DFT results

[DFT-PBEsol] Ta₁₇Zn₅ in #10: volume = 16.9 Å³/atom
[hybrid DFT (HSE06)] AgZn₂AlS₄ in #121: formation energy = -0.93 eV/atom
[r2SCAN+U] La10Zn6O21 in Pm: formation energy = -3.01 eV/atom
[DFT (r2SCAN)] Mg₃AsN in #194: density = 3.54 g/cm³, energy above competing phases = 45 meV/atom, cohesive energy = 3.41 eV/atom
[DFT (r2SCAN)] MoSn₁₅Ge₁₆Si₃₁As in #1: density = 4.30 g/cm³, energy above competing phases = 162 meV/atom, cohesive energy = 3.99 eV/atom
[r2SCAN+rVV10] Bi12MoSb11Te36 in P1: volume = 33.8 Å³/atom
[HSE06 with spin-orbit coupling where it matters, averaged at 300 K, over all directions] Ca₃Pb₄Se₇ in #146, carriers: holes: mean hole mass in HSE06 = 0.46 mₑ
[DFT (r2SCAN)] RhBi in #129: bulk modulus = 26 GPa
[DFT (r2SCAN)] orthorhombic Mn₂B: formation energy = -0.28 eV/atom; vs measured: Mn2B (tetragonal, I4/mcm): formation enthalpy = -91.6 kJ/mol (298 K)
[DFT (r2SCAN)] TiReSi₄(111) slab in #123: work function = 3.92 eV
[HSE06+D3] Mg3Sc2Al8Te8S10 in R-3m: net magnetic moment = 0.00 μB/atom
[DFT (r2SCAN)] YGe in #62: bulk modulus = 85 GPa